Task: estimate the RPBE result for monoclinic Hf2MoWO10 (hafnium molybdenum tungsten oxide) (Cm).
Answer: volume 14 Å³/atom